cubic Ir [#225], cleavage fracture on a (111) plane decorated with Cr_Ir substitutional defects, chromium sheet concentration 3.91/nm², equivalent to 1 in every 4 primitive planar cells, neutral supercell, split at an interlayer distance of 2.22 Å by r²SCAN (remark: not checked against measurements; r2SCAN probably overstates the clean faces' magnetism) → W_sep(with Cr) − W_sep(pure) per Cr atom for rigid cleavage 0.33 eV, critical cleavage stress σc for rigid separation 42.4 GPa, relative change in peak traction with respect to the pure crystal -0.2 %